Calculated properties

ferroelectric LiTaO3 (space group R3c, No. 161), +3% [0001] uniaxial strain by DFT (LDA) → ΔE vs. the undeformed cell 6.359 meV per atom, σ (uniaxial, tension positive) 7.100 GPa
rhombohedral perovskite KNbO3, -2% (0001) biaxial strain by DFT-PBEsol → ΔE vs. the undeformed cell 9.778 meV per atom, mean in-plane stress (negative in compression) -6.289 GPa
anatase TiO2 (space group I4_1/amd, No. 141), +1.5% [001]/[100] shear strain by CHGNet 0.3.0 (machine-learned potential) → ΔE vs. the undeformed cell 0.238 meV per atom, shearing stress (τ) 0.485 GPa
tetragonal Ag2Ni5 (space group I4/mmm, No. 139) by hybrid DFT (HSE06) (remark: doubtful: the cell isn't fully relaxed) → volume per atom 13.0 Å3/atom
rhombohedral SrLa2TiO6 (space group R-3, No. 148) by hybrid DFT (HSE06) → computed direct band gap 4.963 eV
tetragonal Ta2WSi2 (space group P4/mbm, No. 127) by DFT-PBEsol (remark: without LO-TO splitting) → top zone-centre optical mode 479 1/cm
orthorhombic K3CuO2 (space group Ibam, No. 72) by DFT-PBEsol → volume per atom 19.6 Å3/atom
Sn3Ge8Pb (space group P3m1) by optPBE-vdW → lowest zone-center optical phonon frequency (negative if imaginary) 16.20 1/cm
triclinic RbSbCl3F (space group P1, No. 1) by DFT-PBEsol (remark: doubtful) → average electron effective mass 0.79 m_0
tetragonal CaRu2Sb2 (space group I4/mmm, No. 139), in the LaRu2Sb2 lattice by PET-OMat-S (machine-learned potential) (remark: without LO-TO splitting) → top zone-centre optical mode 242 1/cm
tetragonal RhAl (space group P4/mmm, No. 123) by PET-OMAD-S (machine-learned potential) → B_0 190 GPa
orthorhombic CuC2N3 (space group Cmcm, No. 63), (010)-plane biaxial strain: +2%, cell clamped out of plane by rVV10 (remark: doubtful: it relaxed to a cell whose proportions differ from the given one's by over 8%) → lowest zone-center optical phonon frequency (negative if imaginary) 16.10 1/cm
trigonal TiAsPO6F2 (space group P3m1, No. 156) by HSE06+D3 → ω_max(Γ) of the simulation cell 1132 1/cm
tetragonal BeMgZn2S4 (space group P-42m, No. 111), -1% (100) biaxial strain by DD-r²SCANH → computed direct band gap 4.870 eV
2H-SiGe, -1.2% (0001) biaxial strain by Tersoff (force field) → ΔE vs. the undeformed cell 3.928 meV per atom, mean in-plane stress (negative in compression) -2.508 GPa
KCaCoH6 (space group F-43m) by DFT-PBEsol → lowest zone-center optical phonon frequency (negative if imaginary) 149.5 1/cm, average high-frequency dielectric constant 3.906, long-wavelength index of refraction (isotropic average) 1.976, double refraction (n_e − n_o) 0.000